Computed values

When hafnium(IV) nitride (Hf₃N₄) (C2/m, #12) is calculated with DFT (r2SCAN), the min. NN distance for Hf is 2.099 Å.